Crystal  Symmetry  Case  Method  Result  lab value
WMo3N2  P-4m2  P-4m2 order with 33% unlike pairs  r2SCAN meta-GGA  density 11.51 g/cm³; mean distance to the nearest neighbour 2.097 Å; lattice constant a 4.276 Å; lattice constant c 7.888 Å  -
Hf3TiN4  Pm-3m  -1.5% biaxial strain in the (001) plane  r2SCAN meta-GGA  density 12.25 g/cm³; mean distance to the nearest neighbour 2.196 Å; shortest distance from Hf to its first shell of neighbours 2.196 Å; longest distance from Hf to its first shell of neighbours 2.245 Å; strain normal to the (001) plane 0.692 %  -
orthorhombic Zr2CN  Pmmm, #47  -  DFT (PBE)  density 6.857 g/cm³; mean distance to the nearest neighbour 2.296 Å; lattice constant a 3.292 Å; lattice constant b 6.591 Å; lattice constant c 9.306 Å; mean distance from the Zr site to its 6 nearest neighbours 2.329 Å  -
orthorhombic NbZr2HfO8  C222, #21  -  DFT (PBEsol)  density 5.840 g/cm³; mean distance to the nearest neighbour 2.044 Å; lattice constant a 5.648 Å; lattice constant b 10.38 Å; lattice constant c 5.641 Å; mean distance from the Nb site to its 6 nearest neighbours 2.034 Å  -
MnCoPd  I4mm  -  DFT (PBEsol)  density 9.780 g/cm³; mean distance to the nearest neighbour 2.454 Å; lattice constant a 2.877 Å; lattice constant c 9.038 Å; mean distance from the Pd site to its 10 nearest neighbours 2.665 Å  -
In4GaP5  R3m  -  DFT (PBEsol)  density 4.666 g/cm³; mean distance to the nearest neighbour 2.485 Å; lattice constant a 4.096 Å; lattice constant c 50.26 Å; mean distance from the P site to its 4 nearest neighbours 2.510 Å  -
cubic NbAlPbLaO6  F-43m, #216  -3% equibiaxial strain in (001)  r2SCAN meta-GGA  density 7.948 g/cm³; mean distance to the nearest neighbour 2.047 Å; shortest distance from Al to its first shell of neighbours 1.832 Å; longest distance from Al to its first shell of neighbours 1.978 Å; strain normal to the (001) plane 3.242 %  -
altaite (lead monotelluride)  -  +0.5% [001] uniaxial strain  DFT (PBE)  density 7.833 g/cm³; mean distance to the nearest neighbour 3.280 Å; shortest distance from Pb to its first shell of neighbours 3.280 Å; longest distance from Pb to its first shell of neighbours 3.298 Å; mean transverse strain -0.029 %  unstrained PbTe (Fm-3m): density 8.2379 g/cm³ (single crystal, 303.2 K)